Ta-substituted ZrSi₂(021) (Si-terminated, one Si → Ta, site depth 5.3 Å), axes c < a < b, Ta relaxes off the site; r2SCAN+rVV10 on rescaled rev-vdW-DF2 geometries (remark: the same calculation in rev-vdW-DF2 missed its lab check on pure metals); Ta_Si defect formation energy with chemical potentials from solid Ta and solid Si 2.88 eV
amorphous indium gallium oxide (In:Ga = 2:1 in atomic ratio) with interstitial oxygen, at a site where it rests at charge 0 as a peroxide ion, with O bonded to Ga at 1.92 Å, In at 2.18 Å, and O bonded to In at 2.15 Å, In at 2.26 Å; HISS (remark: a learned potential made the glass; not checked against measurements, and a related check on crystals missed; a single hole may be bound too weakly; one site in one model); effective electron correlation energy (U) -1.03 eV